Computed values

- loss of SiH₃ from adsorbed SiH₃CH₃, giving CH₃* and SiH₃*, on Si-terminated NiSi₂(111) already carrying 1.7 PF₃ per nm², slab cell with a surface area of 1.15 nm²: rev-vdW-DF2 carbon-silicon distance in the activated complex (bond being broken) 2.28 Å, modulus of the imaginary harmonic frequency of the transition structure on a rigid slab 274 1/cm, transition-state net Bader charge of the adsorbate -0.18 e, ZPE correction to Ea,fwd -0.05 eV